Computed values

## gaseous Pt(C2Me2)(CO)2, name: (2-butyne)dicarbonylplatinum
ωB97X-D3(BJ) results
net Hirshfeld charge on the Pt atom: 0.17 e
Hirshfeld charge on the 2-butyne ligand: -0.12 e
Hirshfeld charge q(CO) of each carbonyl ligand: -0.03 e